rhombohedral LaAlO3, complex of a Ca substitutional on La and an O-site vacancy by HSE06 (remark: a level of Ca_La–v_O may be missing) -> binding energy of the complex (> 0 is attractive) for p-type limit, EF = Ev 0.07 eV, binding energy of the complex (> 0 is attractive) for EF = Ev + Eg/2 0.43 eV, binding energy of the complex (> 0 is attractive) for n-type limit, EF = Ec -0.07 eV